{"formula": "tetragonal Au₂HfMg", "sg": "P4/mmm, #123", "xc": "r2SCAN", "mean net atomic charge of Mg from Bader analysis [e]": 1.60, "mean net atomic charge of Hf from Bader analysis [e]": 1.63, "mean net atomic charge of Au from Bader analysis [e]": -1.62}
{"formula": "orthorhombic C₄H₆BF₄LiO₂", "sg": "P2₁2₁2₁, #19", "xc": "r2SCAN+rVV10", "mean net atomic charge of Li from Bader analysis [e]": 0.92, "mean net atomic charge of H from Bader analysis [e]": 0.06, "mean net atomic charge of B from Bader analysis [e]": 2.52, "mean net atomic charge of C from Bader analysis [e]": 0.52, "mean net atomic charge of O from Bader analysis [e]": -1.22, "mean net atomic charge of F from Bader analysis [e]": -0.87}
{"formula": "tetragonal rubidium tetrachloropalladate", "sg": "P4/mmm, #123", "xc": "r2SCAN+rVV10", "mean net atomic charge of Rb from Bader analysis [e]": 0.86, "mean net atomic charge of Pd from Bader analysis [e]": 0.64, "mean net atomic charge of Cl from Bader analysis [e]": -0.59}
{"formula": "Cs2Ag2PbBr6", "sg": "C2/m", "xc": "r2SCAN+rVV10", "mean net atomic charge of Cs from Bader analysis [e]": 0.86, "mean net atomic charge of Ag from Bader analysis [e]": 0.46, "mean net atomic charge of Pb from Bader analysis [e]": 1.19, "mean net atomic charge of Br from Bader analysis [e]": -0.64}